{"compound": "MgRuNi2C", "space_group": "P4/mmm", "system": "Co_Ru, 1 of 6 replaced", "method": "r2SCAN", "substitution energy E_sub [eV]": 0.4}
{"compound": "clausthalite (lead(II) selenide)", "system": "Gd_Pb, 1 of 16 replaced", "method": "PBEsol", "remark": "doubtful", "substitution energy E_sub [eV]": -2.9}
{"compound": "Ba2CaSnSe4", "space_group": "P2/m", "system": "Bi substituting for Sn, 1 in 4", "method": "PBEsol", "remark": "doubtful", "substitution energy E_sub [eV]": 1.1}
{"compound": "4H-SnS2", "space_group": "P63mc", "system": "Sc substituting for Sn, 1 in 8", "method": "HSE06+D3(BJ)", "substitution energy E_sub [eV]": -2.2}
{"compound": "Sr2AuZn4Sn3", "space_group": "C222", "system": "Ag_Zn (site 2 of 3), 1 of 12 replaced", "method": "HSE06", "substitution energy E_sub [eV]": 0.0}
{"compound": "Ta2V3Co", "space_group": "R-3m", "system": "Nb_V, 1 of 12 replaced", "method": "r2SCAN", "substitution energy E_sub [eV]": 0.7}
{"compound": "IrGaAl4", "space_group": "Fddd", "system": "Ru_Ir, 1 of 4 replaced", "method": "vdW-DF2", "remark": "doubtful: it includes the strain energy of another functional's geometry", "substitution energy E_sub [eV]": 1.3}
{"compound": "trigonal GST-147", "system": "Mn_Ge, 1 of 4 replaced", "method": "MACE-MPA-0 (machine-learned potential)", "remark": "doubtful: it includes the strain energy of another functional's geometry", "substitution energy E_sub [eV]": 0.0}